{"compound": "zirconium carbide", "space_group": "Fm-3m, #225", "system": "Sn in solid solution, Δμi ≤ 0 and vacancy E_f ≥ 0 as the only bounds on the rich limits, no limits from other compounds", "method": "PBEsol on r²SCAN geometries", "remark": "the same calculation in r2SCAN missed its lab check", "Zr-rich equilibrium activation enthalpy of diffusion via V_C, with its most stable site as the zero of energy [eV]": 2.88, "activation energy for C-vacancy-mediated diffusion at equilibrium under C-rich conditions, referenced to the most stable site [eV]": 5.38}
{"compound": "interstitial Sb in organosilicate glass (SiCOH), CH3/Si = 1/3", "system": "EF = E_CBM − Eg/2", "method": "r²SCAN+rVV10 on r²SCAN geometries", "remark": "not checked against measurements; the glass is a bond-switching model", "most stable charge state [e]": 0.00}
{"compound": "a-InZnO (In:Zn = 1:3)", "system": "In atom (neighbours O at 2.07, 2.09, 2.09, 2.13 and 2.27 Å; nearest metal Zn at 3.03 Å; 2.8 Å from the defect) at interstitial H (charge +1; as a hydroxyl; nearest metals Zn at 2.4 Å, Zn at 2.5 Å, Zn at 2.7 Å, In at 2.8 Å and Zn at 3.0 Å)", "method": "HSE06 on r²SCAN geometries", "remark": "such values missed their lab check, which had only other elements; a learned potential made the glass", "C_Q(¹¹⁵In) [MHz]": 312, "quadrupole asymmetry parameter η": 0.36}
{"compound": "Al(CH3CH(CH2)CH3)2F adsorbate on the Al-terminated ZrAl3(110) surface (D0₂₃ structure)", "method": "rev-vdW-DF2", "remark": "this method missed its lab check; some starts fell apart, so it may be short-lived", "adsorbate binding energy (negative = attractive) [eV]": -1.78, "formation energy ΔEf with respect to solid aluminum and gaseous CH4, HF and H2 [eV]": 2.02}
{"compound": "reaction Ru(acac)2(CO)2* → Ru(acac)(CO)2* + acac* on Al-terminated RuAl(100) precovered with 11.2 H per nm²", "system": "1.61 nm² cell, acac: acetylacetonate", "method": "r²SCAN+rVV10//rev-vdW-DF2", "remark": "the same calculation in rev-vdW-DF2 missed its lab check on clean surfaces' barriers; the saddle is mainly another motion than the bond's breaking", "activation energy from the adsorbed reactant [eV]": 0.71}
{"compound": "unsupported (010) nanosheet comprising 6 cationic layers of m-Hf0.5Zr0.5O2 (P21/c)", "system": "Hf/Zr alternating plane by plane, εxx = εyy = +3%, unpassivated", "method": "r²SCAN+rVV10", "remark": "not checked against measurements", "⟨dM–O⟩ for surface μ_2-O [Å]": 2.01, "avg. Bader charge of surface O (CN = 2) [e]": -1.25, "⟨dM–O⟩ for surface μ_4-O [Å]": 2.26, "avg. Bader charge of surface O (CN = 4) [e]": -1.38}
{"compound": "amorphous SiO2 with 4.1 F per nm²", "system": "etch step (*O)2SiF2 + CF2(g) → (*O)SiF2-CF2-*O (CF2 inserting into the Si-O back bond; once the site has reacted with 1 HF), at a site with one Si that starts bonded to F at 1.56, F at 1.57, O at 1.60 and O at 1.60 Å, whose 1.60 Å bond breaks, 1.45 nm² cell", "method": "r²SCAN+rVV10", "remark": "this method missed its lab check on barriers; one patch of a glass that a learned potential made; one site of one small amorphous model; the surface is metastable, as it has a lower form", "activation barrier relative to the adsorbed reactants [eV]": 0.51, "TS energy relative to isolated reactants [eV]": 0.23, "energy barrier for the reverse reaction [eV]": 1.13, "overall barrier height (largest energy of any state relative to any preceding state) [eV]": 0.51}
{"compound": "reactant complex of the gas-phase protolysis Mo((CH3)3CN)2Cl2 + CH3OH → Mo((CH3)3CN)2(CH3O)Cl + HCl", "system": "singlet state", "method": "r²SCAN-D4//ωB97X-D3(BJ)", "remark": "not checked against measurements", "relative enthalpy ΔH at 298 K (isolated reactants taken as zero) [kJ mol⁻¹]": -46.3}
{"compound": "cubic ZnS (F-43m) doped with In on 1.56% of the Zn sites (4.0×10²⁰ cm⁻³)", "system": "periodic dopants in charge state q = 0, undoped lattice parameters from r2SCAN, w/o SOC", "method": "TASK on r²SCAN geometries", "remark": "not checked against measurements; other states lie between the host-like edges", "calculated Δ(EC − EV) on doping for the host-like band edges [eV]": -0.089}
{"compound": "bare monoclinic-phase ZrO2 (-111) substrate", "system": "surface Zr atom (bonded to 6 O, and to C of the adsorbate; 0.7 Å below the adsorbate-free surface's top heavy atom; one of 2 alike) beside the adsorbed product of the step ZnEt* → Zn* + Et* (earlier: ZnEt2 dissociates at its bond to Et), areal coverage of 0.75 per square nanometer", "method": "r²SCAN ΔSCF on r²SCAN+rVV10 geometries", "remark": "its lab check passed, but had no case like this; the product may have lower forms; less sure for a transition metal in a compound", "XPS chemical shift of Zr 3d5/2 from the substrate component [eV]": -0.45, "Zr 3d5/2 core-level shift excluding final-state screening, relative to the same line of the substrate [eV]": -0.43, "final-state contribution to the Zr 3d5/2 core-level shift relative to the substrate peak [eV]": -0.02}
{"compound": "Si–Si bond scission by OH⁻ in water for the silicon model cluster Si(SiH3)(OH)2–SiH3", "system": "with 1 more explicit water and 1 M etchant, adduct-forming associative path", "method": "DLPNO-CCSD(T)/CBS//B3LYP-D4 plus ωB97M-V/SMD solvation", "remark": "this method missed its lab check; the change with temperature is unreliable; with so few waters the barrier may be far off", "decadic logarithm of the Eyring–Polanyi rate per bond in s⁻¹ at 80 °C with etchant at 1 mol dm⁻³": 5.3}
{"compound": "reaction of WCl6 gas with 6 HI gas to form solid tungsten, 3 I2(g) and 6 HCl(g)", "method": "CCSD(T) with measured sublimation enthalpies", "reaction enthalpy ΔH at T = 298 K [eV]": 0.45}
{"compound": "interface-adjacent O vacancy for o-HfO2(100) on a-SiO2", "system": "z = 0.6 Å into a-SiO2 (z = 0 at interface 1), bonding neighbors: 1 Hf, 1 Si", "method": "TASK", "remark": "one site in one model; the carrier is trapped on other atoms nearby; not converged with the cell's size; the same calculation in HSE06 missed its lab check", "(0/-2) charge transition level above the VBM of orthorhombic HfO2 [eV]": 5.26}
{"compound": "gaseous NbF5(OH2)", "system": "name: aquapentafluoroniobium", "method": "CCSD(T)//ωB97X-D3(BJ)", "remark": "not checked against measurements", "vertical IP [eV]": 14.32, "adiabatic ionisation potential (AIP) for forming the rearranged cation [eV]": 11.80, "electron affinity at the fixed neutral geometry [eV]": 0.68, "adiabatic electron affinity Eea [eV]": 1.60, "vertical detachment energy (VDE) of the anion [eV]": 2.59}
{"compound": "pristine Ru(10-10) surface", "system": "etch step SF6(g) → 2 F (each on 2 Ru) + SF4 (on 1 Ru), where the SF4 is held only through its F, with no bond from its S to the surface (SF6 breaking its S-F bond), periodic surface cell, 0.92 nm² in area", "method": "r²SCAN+rVV10", "remark": "r2SCAN+rVV10's magnetism here may be an artefact", "interatomic F-S distance in the activated complex (bond cleaved by the reaction) [Å]": 1.72, "lower limit of the imaginary vibrational frequency at the transition state [cm⁻¹]": 373}
{"compound": "zinc blende boron nitride", "system": "boron vacancy neighboring substitutional carbon on the nitrogen site, charge -1, spin 1/2, about Cs symmetry, nucleus: B with 4 N at 1.50 to 1.58 Å, 1.5 Å from the atom with the most spin, mean of 2 alike", "method": "PBEsol on HSE06 geometries", "a_iso(¹¹B) [MHz]": -9.39, "axial part b of the boron-11 hyperfine tensor (where A∥ = a + 2b) [MHz]": 1.60, "CQ(¹¹B) [MHz]": -0.67, "N↑ − N↓ in the atom's Voronoi cell [electrons]": -0.001}
{"compound": "iridium oxide", "space_group": "P42/mnm, #136", "system": "one B atom captured by the Ir monovacancy, B–O coordination number 3, E_f(V_Ir) included, reference states: rhombohedral α-B and elemental Ir", "method": "r²SCAN+rVV10 on rescaled r²SCAN geometries", "remark": "not checked against measurements", "E_sol (no ZPE) [eV]": -1.45}
{"compound": "4H-SiC", "space_group": "P63mc", "system": "Sc on Si's site next to interstitial O, 4H polytype, charge -1, Cs symmetry, local vibrational mode: the 3rd highest of 3, in a phonon gap", "method": "RPBE at r²SCAN's lattice", "remark": "its lab check passed, but had no case like this", "harm. freq. [cm⁻¹]": 644}
{"compound": "amorphous phase of In-Ga-Zn-O with 4:2:3 cation stoichiometry", "system": "O atom (neighbours Ga at 1.86 Å (which has 4 O), Ga at 1.88 Å (5 O), Zn at 2.04 Å (5 O), Ga at 2.31 Å (5 O)), melt-quench model no. 6, without defects, 1 eV smearing, energy calibration from the experimental ZnO peak position", "method": "r²SCAN with a full core hole", "remark": "such values missed their lab check; a learned potential made the glass", "O K-edge absorption threshold (taken at a cross-section of 0.25 Mb) [eV]": 532.92, "E_centroid (O K-edge XAS, 528–548 eV) [eV]": 538.94, "E_peak (O K-edge XAS, peak 1 of 2) [eV]": 535.6, "energy of the 2nd of 2 maxima in the oxygen K-edge X-ray absorption spectrum [eV]": 539.5}
{"compound": "gas-phase reaction MoO2(NH2)Cl + NH3 → MoO2(NH2)2 + HCl", "method": "ωB97X-D3(BJ)", "length of the first reactant's molybdenum–chlorine bond undergoing reaction [Å]": 2.27, "Mayer bond index for the Mo-Cl bond that reacts in the first reactant": 0.95, "Hirshfeld atomic charge on molybdenum in reactant 1 [e]": 0.91, "d(H–N) of the reacting bond in the second reactant [Å]": 1.01, "second-reactant Mayer bond order for the H–N bond that undergoes reaction": 1.00}
{"compound": "a free-standing (101) film of 6 cation layers cut from tetragonal (P42/nmc) ZrO2", "system": "indexed on a 3.6 × 3.6 × 5.2 Å cell, bare, doped with 1 Ce for Zr per 45 Å² cell, dopants in the outermost cation layer", "method": "r²SCAN+rVV10", "remark": "this method missed its lab check", "Ce dopant segregation energy referenced to the mid-film position, negative for favorable segregation [eV per Ce]": -1.003}
{"compound": "a-GaZnO (Ga:Zn = 1:2)", "system": "O atom (of a hydroxyl; neighbours Zn at 1.92 Å (which has 4 O), Zn at 2.01 Å (4 O), Zn at 2.09 Å (5 O); H at 1.038 Å; 1.04 Å from the defect) at interstitial H (charge -1; as a hydroxyl; nearest metals Zn at 2.2 Å, Zn at 2.4 Å, Zn at 2.4 Å, Zn at 2.5 Å and Zn at 2.6 Å)", "method": "LAK on r²SCAN geometries", "remark": "such values missed their lab check; a learned potential made the glass; metals trap two of the electrons, and in HSE06 such forms are almost never as stable as charge +1; includes a lasting rearrangement of the glass", "C_Q(¹⁷O) [MHz]": 3.43, "quadrupole asymmetry parameter η": 0.35}
{"compound": "gaseous Co(OAc)3", "system": "name: tris(acetato)cobalt", "method": "G0W0@ωB97X-D3(BJ)//ωB97X-D3(BJ)", "remark": "not checked against measurements", "ionization energy of occupied level 13, counted from the highest, degenerate levels grouped [eV]": 16.2, "ionization energy of occupied level 14, counted from the highest, degenerate levels grouped [eV]": 16.6, "ionization energy of occupied level 15, counted from the highest, degenerate levels grouped [eV]": 16.8, "ionization energy of occupied level 16, counted from the highest, degenerate levels grouped [eV]": 18.4, "ionization energy of occupied level 17, counted from the highest, degenerate levels grouped [eV]": 18.8, "ionization energy of occupied level 18, counted from the highest, degenerate levels grouped [eV]": 24.5}
{"compound": "water-solvated [Pt(C2H3O2)2(H2O)2] complex", "system": "square planar, singlet, ligand bound by 2 carboxyl O; ligand, in any protonation state: acetate", "method": "B3LYP-D4/C-PCM with no outer waters", "highest ν_harm [cm⁻¹]": 3747}